Crystal & Space group & Functional & r2SCAN-calculated ε$_{inf}$ \\
\hline
AgAlGeSe4 & I-4 & DFT-r2SCAN & 7.02 \\
monoclinic Cu$_2$SiS$_3$ & - & DFT-r2SCAN & 7.88 \\
lead protactinium oxide Pb$_2$Pa$_2$O$_7$ & Cmmm & DFT-r2SCAN & 5.68 \\
zirconium tungsten nitride Zr$_3$WN$_6$ & Cmc2$_1$ & DFT-r2SCAN & 8.71 \\